Calculated properties

Compound & Symmetry & Method & Remark & Result \\
\hline
orthorhombic RaSbO₂Cl & Cmcm & r2SCAN+rVV10 & - & B_0 49 GPa \\
tetragonal InMn₂Ti₃ & P4/mmm & PBEsol+DMFT at 600 K with a fixed double counting, paramagnetic & - & band gap of the paramagnetic state from DMFT 0.0 eV; m*/m_DFT from DMFT 1.24; linear specific-heat coefficient γ (DMFT, per f.u.) 10.2 mJ/(mol K²); maximum instantaneous local moment along a single axis (DMFT) 1.85 μB; DMFT persistent local moment 0.19 μB \\
triclinic RbHSeO₃ & P-1 & AFQMC on cohesion (against r2SCAN) & - & AFQMC correction to E_coh 0.01 eV/atom \\
wurtzite MgTe & P63mc & DFT-r2SCAN & - & total magnetic moment per atom 0.0 μB per atom \\
(113)-oriented tetragonal Sn₃Ge surface & P-4m2 & DFT-r2SCAN & - & surface formation energy 0.7 J/m2 \\
Mg2Ta2O7 & P21/c & G0W0 with spin-orbit coupling & - & calculated E_gap 5.8 eV \\
triclinic Fe₂B₂O₅ (iron(II) pyroborate) & P-1 & derived from the RPA on the spins' coupling (on r2SCAN+U's orbitals) & too small to rank the orders & RPA stabilization energy of the lowest antiferro- or ferrimagnetic order over FM 3 meV per magnetic atom \\
HfTaRe & P4/nmm & DFT-r2SCAN & - & enthalpy of formation -0.3 eV/atom \\